Zn at the Cu position (ZnCu) (site 1 of 2) in TiCu2 (P63/mmc) (1/24 substitution) was studied in DFT (r2SCAN), where its N(E) within ~0.4 eV of E_F equals 0.739 states/eV per atom, its electron spin polarization in an energy window around E_F equals 17.12 %, its total spin moment per cell equals 20.37 μ_B and its largest on-site spin moment equals 1.280 μ_B.

A neutral In-on-Au antisite (InAu) (site 3 of 7) in Au12CuIn3 (Amm2) (32 atoms/cell) was studied in r2SCAN+SOC, where its N(E) within ~0.4 eV of E_F equals 0.296 states/eV per atom.